Calculated properties

Task: estimate the PET-OMat-S (machine-learned potential) result for SnNb4C2S (P-6m2).
Answer: E_f -0.7 eV/atom

Q: What does DFT (PBEsol) give for RbKMn2Cl6 (Cmmm)?
A: The bulk modulus is 37 GPa.

Q: What does DFT (PBEsol) give for Al substituting for Pd (next to 7 Pd and 5 Ti) in Ti2Pd3 (C2/m) (1 in 18)?
A: The mean density of states in a window of roughly ±0.4 eV centred on EF is 0.966 states/eV per atom.

Task: estimate the r²SCAN+rVV10 result for Ir4FeRu4 (I4/mmm).
Answer: magnetic moment per atom 0.2 μB/atom

Task: estimate the DFT (PBEsol) result for a (100)-oriented surface of mercury sulfide (HgS) (Pmn21) (9.6 Å slab).
Answer: surface formation energy 0.0 J m-2

Q: What does hybrid DFT (HSE06) give for Au4In2SnSb (Pmm2)?
A: The mean density of states in a window of roughly ±0.4 eV centred on EF is 0.336 states/eV per atom.

Task: estimate the DFT (PBEsol) result for the (11-20) surface of PdNiIn2Bi (P3m1) (4.5 Å film).
Answer: work function 4.2 eV

Task: estimate the r²SCAN+rVV10 result for ZnCu2O3 (Pmmn).
Answer: mean density of states in a window of roughly ±0.4 eV centred on EF 0.325 states/eV per atom

Q: What does hybrid DFT (HSE06) give for a (11-20)-oriented surface of ZnCaSi (P63/mmc) (10.4 Å slab)?
A: The computed direct band gap is 0.808 eV.

Q: What does DFT (PBEsol) give for the neutral oxygen interstitial in NbBaAs (P4/nmm) (24 atoms per supercell, pure elements as reference)?
A: The defect formation energy is -4.0 eV.

Task: estimate the r²SCAN+D3(BJ)-ATM result for InY5Se4 (I4/m).
Answer: mean density of states in a window of roughly ±0.2 eV centred on EF 0.344 states/eV per atom

Task: estimate the hybrid DFT (HSE06) result for Ge substituting for O (site 1 of 2) in Ta2VO6 (P42/mnm) (1 in 24) (remark: not the ground state).
Answer: computed widest gap in the density of states around EF 0.972 eV, computed gap between the highest occupied and lowest unoccupied levels 0.972 eV, total spin magnetic moment of the cell 12 μ_B and largest local magnetic moment (spin contribution) 2.361 μ_B

Task: estimate the hybrid DFT (HSE06) result for neptunium arsenide (NpAs) (Fm-3m).
Answer: magnetic moment per atom 1.9 μB/atom

Task: estimate the DFT (r2SCAN) result for a (110)-oriented surface of Bi2SeO6 (Ccce) (8.0 Å slab).
Answer: EA 3.7 eV

Task: estimate the r²SCAN+rVV10 result for a lead atom occupying a silver lattice site in Ag2Au10La (P-1) (substitution level 1/4).
Answer: mean density of states in a window of roughly ±0.4 eV centred on EF 0.326 states/eV per atom

Q: What does hybrid DFT (HSE06) give for MnSrF6 (R-3m)?
A: The hole effective mass (harmonic mean over directions) is 2.746 m0 and the largest local magnetic moment (spin contribution) is 2.670 μ_B.